{"compound": "rhombohedral AlPdCaGe", "space_group": "R3m", "method": "PET-MAD-S 1.6 (machine-learned potential)", "elastic constant C44 [GPa]": 28.41, "Poisson's ratio (Hill average)": 0.293, "longitudinal speed of sound in a polycrystal [km/s]": 4.822, "transverse speed of sound in a polycrystal [km/s]": 2.610, "elastic Debye temperature [K]": 315.5}
{"compound": "tetragonal PdAuPt4Co2", "space_group": "P4mm", "method": "EAM (force field)", "shear modulus (Hill average) [GPa]": 52.91, "Young's modulus (Hill average) [GPa]": 147.4, "elastic constant C11 [GPa]": 344.7, "elastic constant C12 [GPa]": 184.1, "elastic constant C13 [GPa]": 209.4, "elastic constant C33 [GPa]": 227.7}
{"compound": "tetragonal HgZnAg2Pd4", "space_group": "P4/mmm", "method": "GGA-PBEsol", "energy of formation [eV/atom]": -0.23}
{"compound": "monoclinic La8P4Se2S", "space_group": "C2/m", "method": "rev-vdW-DF2", "calculated band gap [eV]": 0.00}
{"compound": "trigonal Ni2SrO6", "space_group": "P-31m", "method": "rSCAN", "remark": "doubtful: it includes the strain energy of another functional's geometry", "energy of formation [eV/atom]": -1.18}
{"compound": "monoclinic GeIBr", "space_group": "C2/m", "method": "GLLB-SC", "remark": "doubtful", "hole mass (harmonic mean over directions) [m_e]": 0.736}
{"compound": "tetragonal ZnRh6Ir", "space_group": "P4/mmm", "method": "PET-OMAD-S (machine-learned potential)", "volume [Å³/atom]": 13.5}
{"compound": "orthorhombic Ru6NbSi5", "space_group": "Cmmm", "method": "HSE03", "density of states within about 0.4 eV of the Fermi level [states/eV per atom]": 0.422}